Calculated properties

compound	system	functional	remark	result
interfacial F in the Rh(111)/Ti-TiN(111) coincidence interface (Ti-terminated TiN)	most stable site, one solute atom per 1.00 nm², matched at 16:13 surface cells, rotated by 13.9°, TiN strained by -0.4% and -0.4%	r2SCAN	an idealized interface, with no sites tried inside the TiN	nearest Ti neighbour distance from the F solute 1.97 Å; nearest Rh neighbour distance from the F solute 2.45 Å; nearest N neighbour distance from the F solute 2.46 Å; Bader charge of solute F -0.80 e; Hirshfeld magnetic moment of the F solute 0.00 μ_B; site volume of the F solute from Voronoi tessellation 10.0 Å3
interfacial F in the Ir(111)/Ti-TiN(111) coincidence interface (Ti-terminated TiN)	most stable site, one solute atom per 1.02 nm², matched at 16:13 surface cells, rotated by 13.9°, TiN strained by 0.8% and 0.8%	r2SCAN	an idealized interface, with no sites tried inside the TiN	nearest Ti neighbour distance from the F solute 1.96 Å; nearest N neighbour distance from the F solute 2.38 Å; nearest Ir neighbour distance from the F solute 2.61 Å; Bader charge of solute F -0.79 e; site volume of the F solute from Voronoi tessellation 10.1 Å3